r2SCANh gives cesium iridium oxide (Cs4IrO4) (C2/m, No. 12) an atomic volume of 24.7 A^3/atom.
DFT-LDA gives InAl2As3 (Imm2) an atomic volume of 24.1 A^3/atom.